Computed values

amorphous In-Ga oxide (In:Ga = 1:5), O atom (bonded to 1 In and 2 Ga; 3.56 Å from the defect) (the higher in coupling of 2 such) at an O vacancy holding one H (charge +1; as H on metal; the missing O was bonded to 3 Ga; nearest metals Ga at 1.8 Å, Ga at 1.9 Å, Ga at 2.2 Å, Ga at 3.6 Å and Ga at 3.8 Å) by r²SCAN (remark: such values missed their lab check; a learned potential made the glass) => ¹⁷O NMR quadrupolar coupling parameter C_Q 5.54 MHz, asymmetry ηQ of the quadrupole coupling tensor 0.13
amorphous In-Ga-Zn-O (In:Ga:Zn = 10:1:1), O atom (bonded to 3 In at 2.03 to 2.10 Å), defect-free, quenched sample 7 by HSE06 on r²SCAN geometries (remark: such values missed their lab check; a learned potential made the glass; the sign means little, as η is near 1) => ¹⁷O NMR quadrupolar coupling parameter C_Q 4.31 MHz
amorphous In-Ga-Zn-O (In:Ga:Zn = 3:1:1), O atom (neighbours Ga at 1.87 Å (which has 4 O), In at 2.04 Å (5 O), In at 2.04 Å (4 O); 2.4 Å from the defect) at an O vacancy holding one H (charge +1; as H on metal; the missing O was bonded to 4 In; nearest metals In at 2.1 Å, In at 2.3 Å, In at 2.3 Å, In at 2.5 Å and In at 3.1 Å) by HSE06 on r²SCAN geometries (remark: such values missed their lab check; a learned potential made the glass) => ¹⁷O NMR quadrupolar coupling parameter C_Q 5.77 MHz, asymmetry ηQ of the quadrupole coupling tensor 0.36
amorphous In-Zn oxide (In:Zn = 1:2), O atom (bonded to 1 In and 3 Zn; 1.68 Å from the defect) at an O vacancy holding two H (charge +2; as one H on metal and a hydroxyl; the missing O was bonded to 1 In and 3 Zn; nearest metals Zn at 1.9 Å, Zn at 2.0 Å, In at 2.2 Å, Zn at 2.2 Å and Zn at 2.8 Å) by LAK on r²SCAN geometries (remark: such values missed their lab check; a learned potential made the glass) => ¹⁷O NMR quadrupolar coupling parameter C_Q -1.72 MHz
amorphous InGaZnO4 generated with a cooling rate of 270 K/ps, O atom (bonded to 2 In and 1 Ga; 2.72 Å from the defect) at an O vacancy with one H 4.6 Å away (charge +1; as H on metal; the missing O was bonded to 1 In and 3 Zn; the metals nearest to the vacant site are Zn at 1.9 Å, Zn at 2.3 Å, In at 2.6 Å, Zn at 2.9 Å and Ga at 3.2 Å) by r²SCAN (remark: such values missed their lab check; a learned potential made the glass; includes a lasting rearrangement of the glass) => ¹⁷O NMR quadrupolar coupling parameter C_Q 5.39 MHz, asymmetry ηQ of the quadrupole coupling tensor 0.18
In-Ga-O in the amorphous phase (In:Ga at. ratio 2:1), O atom (bonded to 3 In and 1 Ga; 2.77 Å from the defect) at an O vacancy holding one H (charge -1; as H on metal; the missing O was bonded to 2 In and 1 Ga; nearest metals In at 1.9 Å, In at 2.0 Å, Ga at 2.8 Å, In at 3.4 Å and In at 3.4 Å) by LAK on r²SCAN geometries (remark: such values missed their lab check; a learned potential made the glass; it may ionize in a larger cell; metals trap two of the electrons, and in HSE06 such forms are almost never as stable as charge +1; includes a lasting rearrangement of the glass) => ¹⁷O NMR quadrupolar coupling parameter C_Q 1.61 MHz
amorphous Ga-Zn oxide (Ga:Zn = 1:1), O atom (bonded to 1 Ga and 2 Zn; 2.75 Å from the defect) at an O vacancy (charge +2; the missing O was bonded to 1 Ga and 2 Zn; nearest metals Zn at 1.9 Å, Ga at 2.4 Å, Zn at 2.4 Å, Ga at 2.7 Å and Zn at 2.8 Å) by HSE06 on r²SCAN geometries (remark: such values missed their lab check; a learned potential made the glass) => ¹⁷O NMR quadrupolar coupling parameter C_Q 5.35 MHz
amorphous In-Ga oxide (In:Ga = 3:1), O atom (bonded to 3 In; to 4 In without the defect; 1.60 Å from the defect) at interstitial H (charge +1; as a hydroxyl; nearest metals In at 2.6 Å, In at 2.6 Å, In at 2.6 Å, In at 2.8 Å and In at 3.2 Å) by LAK on r²SCAN geometries (remark: such values missed their lab check; a learned potential made the glass; includes a lasting rearrangement of the glass) => ¹⁷O NMR quadrupolar coupling parameter C_Q -1.59 MHz
amorphous In-Ga-Zn-O (In:Ga:Zn = 1:2:1), O atom (bonded to 2 In and 1 Zn; 2.57 Å from the defect) at interstitial H (charge -1; as a hydroxyl; nearest metals Zn at 2.3 Å, Ga at 2.6 Å, In at 2.7 Å, In at 2.7 Å and In at 2.8 Å) by HSE06 on r²SCAN geometries (remark: such values missed their lab check; a learned potential made the glass; metals trap two of the electrons, and in HSE06 such forms are almost never as stable as charge +1; includes a lasting rearrangement of the glass) => ¹⁷O NMR quadrupolar coupling parameter C_Q 5.35 MHz
amorphous In-Zn oxide (In:Zn = 1:5), O atom (bonded to 4 Zn; 2.98 Å from the defect) (the higher in coupling of 2 such) at interstitial H (charge -1; as a hydroxyl; nearest metals Zn at 2.3 Å, Zn at 2.5 Å, Zn at 2.5 Å, Zn at 2.5 Å and In at 2.8 Å) by HSE06 on r²SCAN geometries (remark: such values missed their lab check; a learned potential made the glass; it may ionize in a larger cell; metals trap two of the electrons, and in HSE06 such forms are almost never as stable as charge +1; includes a lasting rearrangement of the glass) => ¹⁷O NMR quadrupolar coupling parameter C_Q 2.08 MHz
In-Ga-O in the amorphous phase (In:Ga at. ratio 1:1), O atom (bonded to 1 In and 3 Ga; to 1 In and 2 Ga without the defect; 3.71 Å from the defect) at an O vacancy holding one H (charge -1; as H on metal; the missing O was bonded to 3 In and 1 Ga; nearest metals Ga at 1.9 Å, In at 2.4 Å, In at 2.6 Å, In at 2.7 Å and In at 3.1 Å) by HSE06 on r²SCAN geometries (remark: such values missed their lab check; a learned potential made the glass; it may ionize in a larger cell; metals trap two of the electrons, and in HSE06 such forms are almost never as stable as charge +1; includes a lasting rearrangement of the glass) => ¹⁷O NMR quadrupolar coupling parameter C_Q 5.35 MHz
amorphous In-Zn oxide (In:Zn = 2:1), O atom (bonded to 2 In and 1 Zn at 1.97 to 2.14 Å), defect-free, quenched sample 6 by HSE06 on r²SCAN geometries (remark: such values missed their lab check; a learned potential made the glass) => ¹⁷O NMR quadrupolar coupling parameter C_Q 3.03 MHz